First-principles data

BeSiP2 in R3m
functional: r2SCAN+D3(BJ)
calculated direct band gap: 1.737 eV

intermetallic Fe2Ni (110) in Cmme, 5.8 Å thick
functional: DFT-PBEsol
remark: doubtful: the cell's symmetry or starting geometry may have kept it from a lower structure
work function Φ: 4.4 eV

intermetallic PtCuAl3 in P3m1, Al_Cu⁰, calculated in a cell of 30 atoms
functional: DFT-PBE
mean outward displacement of first-shell atoms from the defect site: 0.056 Å
largest displacement magnitude among host-lattice atoms: 0.139 Å

Sc2InGaO6 (scandium indium gallium oxide) in P-3m1, (10-10) slab, 11.7 Å thick
functional: DFT-HSE06
electron affinity: 2.9 eV